At the r²SCAN level, rhombohedral AgBiPI (R3m) shows a lowest zone-center optical phonon frequency (negative if imaginary) of 41.42 cm-1.

According to LDA, orthorhombic WHfO₄ (Cmmm) has a near-Fermi-level density of states (DOS, window half-width ≈ 0.2 eV) of 0.694 states/eV per atom.

At the LDA level, hexagonal BiVSe₄ (P-6m2) shows a magnetization M of 0.13 μ_B/atom.

At the r²SCAN level, monoclinic ordered In₀.₃₇₅Ga₀.₂₅Al₀.₃₇₅P (Cm) (-0.75% isotropic strain within the (001) plane) shows a first-shell Al bond distance (max.) of 2.420 Å and a (001) out-of-plane strain of 0.455 %.